r2SCAN on r2SCAN+rVV10 geometries gives intact adsorbed HCOOH on clean Pt(111) surface (coverage = 0.94/nm2) a work function (WF) of the surface with the adsorbed species of 5.07 eV.
PBEsol on rescaled r2SCAN geometries predicts that an extra Cl atom in amorphous Ta75Si25 (mean over cells, without zero-point energy) (remark: not checked against measurements; a most stable site has a host atom moved to another place, and a lower one may have been missed; the glass itself settled at a site, which makes this unsure; for H in metallic glasses such barriers are mostly above the measured ones; a learned potential made the glass) has an Ea,diff of 2.33 eV.